1. Ar segregant at the Σ3 (112)[1-10] STGB in bcc Mo, one solute atom per 0.73 nm²: PBEsol (remark: only its sign in r2SCAN was checked against measurements) Rice-Wang change in work of separation per solute atom, solute left in its as-cleaved position (negative if embrittling) -6.55 eV
2. wurtzite-structure GaN containing 8.33 at.% calcium and 4.17 at.% niobium relative to total cations, stress-free, one quasi-random Ga42Ca4Nb2N48 cell: PBEsol (remark: not checked against measurements) κ⊥ (static, perpendicular to c, fixed strain) 11.02, ε∥(0) for E ∥ c at fixed strain 12.34